Simulation summary

Na₅ErMo₄O₁₆ in I4₁/a / r2SCAN / rms displacement at 298 K (O, c) 0.111 Å / rms displacement at 298 K (O, perpendicular to c) 0.112 Å
Nd(ClO4)3 in P63/m / r2SCAN / rms displacement at 298 K (Nd, c) 0.085 Å / rms displacement at 298 K (Nd, perpendicular to c) 0.108 Å / rms displacement at 298 K (Cl, c) 0.097 Å / rms displacement at 298 K (Cl, perpendicular to c) 0.110 Å / rms displacement at 298 K (O, c) 0.161 Å / rms displacement at 298 K (O, perpendicular to c) 0.155 Å
Dy₄B₆O₁₅ in C2/c / r2SCAN / rms displacement at 298 K (Dy, a) 0.062 Å / rms displacement at 298 K (Dy, b) 0.065 Å / rms displacement at 298 K (Dy, c) 0.063 Å / rms displacement at 298 K (B, a) 0.065 Å / rms displacement at 298 K (B, b) 0.061 Å / rms displacement at 298 K (B, c) 0.064 Å
calcium-ferrite-type CaGa2O4 in Pnma / r2SCAN / rms displacement at 298 K (Ca, a) 0.068 Å / rms displacement at 298 K (Ca, b) 0.062 Å / rms displacement at 298 K (Ca, c) 0.072 Å / rms displacement at 298 K (Ga, a) 0.062 Å / rms displacement at 298 K (Ga, b) 0.058 Å / rms displacement at 298 K (Ga, c) 0.058 Å
Rb₂PrCl₅ in Pnma / r²SCAN+rVV10 / rms displacement at 298 K (Rb, a) 0.153 Å / rms displacement at 298 K (Rb, b) 0.139 Å / rms displacement at 298 K (Rb, c) 0.159 Å / rms displacement at 298 K (Pr, a) 0.129 Å / rms displacement at 298 K (Pr, b) 0.104 Å / rms displacement at 298 K (Pr, c) 0.118 Å
YAl₇N₈ in Cm / r2SCAN / rms displacement at 298 K (Y, a) 0.067 Å / rms displacement at 298 K (Y, b) 0.062 Å / rms displacement at 298 K (Y, c) 0.065 Å / rms displacement at 298 K (Al, a) 0.061 Å / rms displacement at 298 K (Al, b) 0.059 Å / rms displacement at 298 K (Al, c) 0.060 Å
PtSnSe₄ in P2/m / r²SCAN+rVV10 / rms displacement at 298 K (Pt, a) 0.068 Å / rms displacement at 298 K (Pt, b) 0.066 Å / rms displacement at 298 K (Pt, c) 0.105 Å / rms displacement at 298 K (Sn, a) 0.079 Å / rms displacement at 298 K (Sn, b) 0.080 Å / rms displacement at 298 K (Sn, c) 0.135 Å
AgNiIrF6 in P-31c / r²SCAN+U / rms displacement at 298 K (Ag, c) 0.105 Å / rms displacement at 298 K (Ag, perpendicular to c) 0.126 Å / rms displacement at 298 K (Ni, c) 0.129 Å / rms displacement at 298 K (Ni, perpendicular to c) 0.096 Å / rms displacement at 298 K (Ir, c) 0.115 Å / rms displacement at 298 K (Ir, perpendicular to c) 0.090 Å
SiSe in Cmc2₁ / r²SCAN+rVV10 / rms displacement at 298 K (Si, a) 0.093 Å / rms displacement at 298 K (Si, b) 0.138 Å / rms displacement at 298 K (Si, c) 0.104 Å / rms displacement at 298 K (Se, a) 0.091 Å / rms displacement at 298 K (Se, b) 0.138 Å / rms displacement at 298 K (Se, c) 0.165 Å
Ba₃CrO₆ in Cmc2₁ / r2SCAN / rms displacement at 298 K (O, a) 0.156 Å / rms displacement at 298 K (O, b) 0.150 Å / rms displacement at 298 K (O, c) 0.155 Å
Ca₅GeBr₁₂ in C2/m / r²SCAN+rVV10 / rms displacement at 298 K (Br, a) 0.150 Å / rms displacement at 298 K (Br, b) 0.151 Å / rms displacement at 298 K (Br, c) 0.156 Å
BaRhF₅ in P2₁2₁2₁ / r2SCAN / rms displacement at 298 K (Ba, a) 0.104 Å / rms displacement at 298 K (Ba, b) 0.100 Å / rms displacement at 298 K (Ba, c) 0.096 Å / rms displacement at 298 K (Rh, a) 0.085 Å / rms displacement at 298 K (Rh, b) 0.083 Å / rms displacement at 298 K (Rh, c) 0.078 Å